| Compound | Space group | System | Theory | Remark | Result |
|---|---|---|---|---|---|
| Ba<sub>2</sub>SrPt<sub>3</sub>Sb<sub>3</sub> | R32 | (10-10)-oriented surface, 4.5 Å film | GGA-PBEsol | doubtful | DOS near E<sub>F</sub> (about ±0.2 eV) 0.226 states/eV per atom |
| MoPAs | Cmc2<sub>1</sub> | (010)-oriented surface, 17.3 Å film | r²SCAN | - | DOS near E<sub>F</sub> (about ±0.2 eV) 0.263 states/eV per atom |
| MgAl<sub>2</sub> | Cmmm | (010)-oriented surface, 12.6 Å film | GGA-PBE | - | DOS near E<sub>F</sub> (about ±0.2 eV) 0.487 states/eV per atom |
| NbH | - | film, in (001) orientation,, about 8 Å thick, with Cl for the outermost H | optB88-vdW | - | DOS near E<sub>F</sub> (about ±0.2 eV) 1.077 states/eV per atom |
| hcp Pt | P6<sub>3</sub>/mmc | (11-20)-oriented surface, 5.5 Å film | GGA-PBE | - | DOS near E<sub>F</sub> (about ±0.2 eV) 1.833 states/eV per atom |
| orthorhombic PtSi | Pnma | (100)-oriented surface, 8.4 Å film | GGA-PBEsol | doubtful | DOS near E<sub>F</sub> (about ±0.2 eV) 0.353 states/eV per atom |
| In | - | (111) film, about 10 Å thick, with Sr for the outermost In | GGA-PBE | doubtful | DOS near E<sub>F</sub> (about ±0.2 eV) 0.822 states/eV per atom |
| ordered Ta<sub>0.5</sub>Nb<sub>0.5</sub>C | C2/m | (100)-oriented surface, 15.7 Å film | GGA-PBEsol | - | DOS near E<sub>F</sub> (about ±0.2 eV) 0.388 states/eV per atom |
| CaZrBi<sub>2</sub> | R-3m | - | GGA-PBE | - | DOS near E<sub>F</sub> (about ±0.2 eV) 0.279 states/eV per atom; average Fermi velocity 5.475 10⁵ m/s |
| NiZnS4 | P21/c | (010) surface, 8.6 Å film | DFT-LDA | - | DOS near E<sub>F</sub> (about ±0.2 eV) 0.492 states/eV per atom |
| Ru | - | film, in (0001) orientation,, about 9 Å thick, with Pt for the outermost Ru | r²SCAN | - | DOS near E<sub>F</sub> (about ±0.2 eV) 0.938 states/eV per atom |
| Mo<sub>3</sub>MnAl<sub>2</sub> | P4mm | - | GGA-PBEsol | - | DOS near E<sub>F</sub> (about ±0.2 eV) 0.668 states/eV per atom; polycrystalline shear modulus in the Voigt-Reuss-Hill approximation 98.88 GPa; Young's modulus (Voigt–Reuss–Hill average) 255.1 GPa; elastic constant C<sub>11</sub> 340.0 GPa; elastic constant C<sub>12</sub> 123.0 GPa; elastic constant C<sub>13</sub> 154.4 GPa |
| TiGeSi | F222 | - | GGA-PBE | - | DOS near E<sub>F</sub> (about ±0.2 eV) 0.357 states/eV per atom |
| Ni2SbTe2 | P63/mmc | sheet, 1 layer | r2SCAN+rVV10 | - | DOS near E<sub>F</sub> (about ±0.2 eV) 0.433 states/eV per atom |
| Hf2ZrC3 | P-3m1 | - | GGA-PBEsol | - | DOS near E<sub>F</sub> (about ±0.2 eV) 0.144 states/eV per atom |
| TiMoAlC | P-3m1 | (11-20)-oriented surface, 7.6 Å film | r²SCAN | - | DOS near E<sub>F</sub> (about ±0.2 eV) 0.619 states/eV per atom |
| Ag | R-3m | (11-20)-oriented surface, 8.6 Å film | SCC-DFTB (tight binding) | - | DOS near E<sub>F</sub> (about ±0.2 eV) 0.346 states/eV per atom |
| L10 NiCu | P4/mmm | (110)-oriented surface, 6.9 Å film | DFT-LDA | doubtful | DOS near E<sub>F</sub> (about ±0.2 eV) 1.328 states/eV per atom |
| CuCrSe<sub>2</sub> | R3m | (11-20)-oriented surface, 5.5 Å film | GGA-PBEsol | - | DOS near E<sub>F</sub> (about ±0.2 eV) 0.452 states/eV per atom; spin polarization ratio near the Fermi energy 100 %; maximum site-projected spin moment 3.125 Bohr magnetons |
| Ta | Im-3m | (111)-oriented surface, 8.5 Å film | GGA-PBE | - | DOS near E<sub>F</sub> (about ±0.2 eV) 1.252 states/eV per atom |
| Ti<sub>2</sub>MoSi<sub>6</sub> | C222 | - | DFT-LDA | - | DOS near E<sub>F</sub> (about ±0.2 eV) 0.295 states/eV per atom |
| HfSeTe | P3m1 | isolated sheet, 2 layers | optB88-vdW | - | DOS near E<sub>F</sub> (about ±0.2 eV) 0.191 states/eV per atom |
| W<sub>2</sub>MoSi<sub>6</sub> | C2/m | (001)-oriented surface, 4.5 Å film | r²SCAN | - | DOS near E<sub>F</sub> (about ±0.2 eV) 0.507 states/eV per atom |
| Co2Pd | P-3m1 | (11-20) surface, 5.1 Å film | GGA-PBE | - | DOS near E<sub>F</sub> (about ±0.2 eV) 0.961 states/eV per atom; spin polarization ratio near the Fermi energy -73.13 %; maximum site-projected spin moment 1.913 Bohr magnetons |